First-principles data

crystal  symmetry  method  result
monoclinic Ta4V4Ga3Ge  P2/m  DFT-r2SCAN  density 11.10 g/cm³; mean distance to the nearest neighbour 2.643 Å; lattice constant a 5.060 Å; lattice constant b 4.966 Å; lattice constant c 7.198 Å; β of the conventional cell 90.31 °
monoclinic ordered Na2AlScTe1.5Se2.5  Cm  DFT-HSE06  density 4.297 g/cm³; mean distance to the nearest neighbour 2.765 Å; lattice constant a 13.83 Å; lattice constant b 7.891 Å; lattice constant c 8.473 Å; β of the conventional cell 122.1 °
MnNiZn3Cd3  Amm2  DFT-PBEsol  density 8.748 g/cm³; mean distance to the nearest neighbour 2.710 Å; lattice constant a 3.927 Å; lattice constant b 8.006 Å; lattice constant c 7.811 Å; mean distance from Zn to its 12 nearest neighbours 2.782 Å
tetragonal Zr2Ni2Au  P4/mbm  DFT-r2SCAN  density 10.16 g/cm³; mean distance to the nearest neighbour 2.574 Å; lattice constant a 6.986 Å; lattice constant c 3.327 Å; mean distance from Zr to its 6 nearest neighbours 2.657 Å